Q: What does r2SCAN+rVV10 give for a free-standing wurtzite (P6_3mc) ZnO(11$\bar{2}$0) slab with 5 cation layers (clean surface) (remark: this method missed its lab check)?
A: The Δd_1,2/d$_{bulk}$ (cation layers counted from the surface, average of both surfaces) is -16.2 % and the Δd_2,3/d$_{bulk}$ (cation layers counted from the surface, average of both surfaces) is 2.5 %.

Q: What does RPBE ΔSCF on r2SCAN+rVV10 geometries give for a surface Ni atom (bonded to 5 Si, and to C of the adsorbate; 0.2 Å above the adsorbate-free surface's top heavy atom) beside reacted Mo(CO)6 (split into C5MoO5 (on Ni and Si) and CO (on Ni)) on clean (010) face of orthorhombic NiSi (Pnma, shortest axis b) (adsorption density 0.89 nm⁻²) (remark: its lab check passed, but had no case like this; the thin slab distorts; the surface is metastable, as it has a lower form; other products may be lower)?
A: The Ni 2p3/2 core-level shift with respect to the substrate line is -0.22 eV.

Task: estimate the rev-vdW-DF2 result for Hf(NH2)I adsorbed on Hf/N-terminated HfN(100) (remark: this method missed its lab check; the program warned about an electronic state).
Answer: formation energy (reference phases: Hf(s), HI(g), NH$_{3}$(g), H$_{2}$(g)) -3.38 eV

Q: What does RPBE give for the Σ61 (954)[-111] symmetric tilt grain boundary in fcc Cu (remark: the same calculation in r2SCAN missed its lab check; a lower structure may exist)?
A: The grain boundary energy is 0.716 J/m^2.

Task: estimate the r2SCAN ΔSCF result for the $\mathrm{B_{Si}}$-$\mathrm{Ge_{Si}}$ associate in Si-I (charge -1, atom: Si with 1 B at 2.07 Å and 3 Si at 2.38 to 2.39 Å, 2.1 Å from the defect) (remark: such values missed their lab check; one k-point can split like atoms by about 0.3 eV; the frozen core may make Si's shifts 10 to 20% too large).
Answer: binding-energy shift of the Si 2p photoemission peak from its position in the defect-free material -0.33 eV, Si 2p initial-state CLS vs. defect-free bulk -0.35 eV and final-state contribution to the Si 2p core-level shift relative to the perfect crystal 0.02 eV

Q: What does PBEsol on HSE06 geometries give for $\mathrm{Fe_{Si}}$ in sinoite (Si$_{2}$N$_{2}$O) (charge -1, spin 5/2, about C1 symmetry, nucleus: N with 2 Si at 1.67 to 1.68 Å and 1 Fe at 1.91 Å, 1.91 Å from the atom with the most spin)?
A: The isotropic ¹⁴N hfcc is 5.06 MHz, the ¹⁴N anisotropic hyperfine constant b (A∥ = a + 2b) is 0.76 MHz, the C$_{Q}$(¹⁴N) is -1.09 MHz and the N↑ − N↓ in the atom's Voronoi cell is 0.212 electrons.

Task: estimate the r2SCAN+rVV10//rev-vdW-DF2 result for detachment of acac from SiH$_{2}$ in SiH$_{2}$OC(CH$_{3}$)(CHC(CH$_{3}$)(O))* on Rh(211), with both fragments remaining adsorbed (acac: acetylacetonate) (remark: not checked against measurements; the slab's lower magnetic state isn't used).
Answer: reaction energy with each species adsorbed separately 0.08 eV

Q: What does transition-state theory on rev-vdW-DF2//r2SCAN+rVV10 (no better than guessing on published processes) give for the initial uptake of bis(ethylbenzene)molybdenum after the inhibitor bis(dimethylamino)dimethylsilane (100 Pa; a full layer wherever it stays) on uncovered Mo(110) vs. NH$_{2}$/NH-terminated amorphous Si$_{3}$N$_{4}$ (4.3 and 4.3 per nm² respectively) (precursor pressure of 10 Pa) (remark: this method missed its lab check on sticking probabilities; first steps on ideal surfaces, not a film's selectivity; one patch of a glass that a learned potential made; the slab has a lower form; this approach missed its lab check on selectivity; uptake on Mo(110) may be too high; uptake on Si3N4 is rough)?
A: The base-10 logarithm of the uptake rate on Mo(110) relative to Si$_{3}$N$_{4}$ at 150 °C is 6.8, the base-10 logarithm of the uptake rate on Mo(110) relative to Si$_{3}$N$_{4}$ at 250 °C is 5.7 and the base-10 logarithm of the uptake rate on Mo(110) relative to Si$_{3}$N$_{4}$ at 350 °C is 4.9.

Task: estimate the r2SCAN+rVV10//rev-vdW-DF2 result for the (111) facet of CuAl intermetallic [C2/m] (outer planes as cut: Cu/AlCu/Cu/Al2 at depths of 0.0/0.3/0.7/1.4 Å, axes: 12.1 × 4.1 × 6.9 Å) (remark: not checked against measurements).
Answer: work function Φ 4.56 eV

Q: What does DFT-r2SCAN give for an In atom (bonded to 5 O; to 6 O without the defect; 2.13 Å from the defect) at an O vacancy (charge 0; the missing O was bonded to 1 In and 2 Ga; nearest metals Ga at 1.6 Å, Ga at 1.6 Å, In at 2.1 Å, Zn at 3.2 Å and In at 3.2 Å) in a-InGaZnO (In:Ga:Zn = 2:1:1) (remark: such values missed their lab check, which had only other elements; a learned potential made the glass)?
A: The C_Q(¹¹⁵In) is -297 MHz and the electric-field-gradient (EFG) asymmetry η is 0.74.

Q: What does PBE0-D3(BJ)//ωB97X-D3(BJ) give for the homogeneous gas-phase silylation step MoOF$_{4}$ + Si$_{2}$H$_{6}$ → MoO(SiH$_{3}$)F$_{3}$ + SiH$_{3}$F (remark: not checked against measurements)?
A: The H(products) − H(reactants) at 298 K is -23.9 kJ/mol.

Task: estimate the r2SCAN on r2SCAN+rVV10 geometries result for a surface O atom (bonded to H and 2 Al, and to Al of the adsorbate; donating 2 H bonds to O; 0.2 Å above the adsorbate-free surface's top heavy atom) beside intact adsorbed AlMe3 on surface-hydroxylated (0001) α-Al$_{2}$O$_{3}$ (areal density of bridging OH = 15.3 nm⁻²) (adsorption density 0.73 nm⁻²).
Answer: ground-state QTAIM charge of O -1.56 e and Bader charge of O with the core hole (hole charge included) -1.00 e